Simulation summary

short-circuited Cr(001)/PbZr0.5Ti0.5O3(001)/Cr(001) capacitor with a tetragonal P4mm film, 17 cation planes thick, ending in PbO, ordered alloy, bcc Cr strained to fit the film, abrupt single-domain model | r2SCAN+rVV10 (remark: not checked against measurements) | out-of-plane strain in the film's middle (relative to the bulk at the same in-plane lattice) 0.4 % | mean out-of-plane polar cation-anion offset in the bulk 0.42 Å
shorted capacitor with a tetragonal PbTiO3 (001) ferroelectric layer (P4mm) on SrRuO3(001) with SrO termination and under Au(001), slab of 17 cation planes, TiO2-terminated, cubic perovskite SrRuO3 and fcc Au strained to fit the film, sharp single-domain model, P directed toward the bottom interface | r2SCAN+rVV10 (remark: not checked against measurements; the top electrode is strained by up to 5.7%) | out-of-plane strain in the film's middle (relative to the bulk at the same in-plane lattice) -3.1 %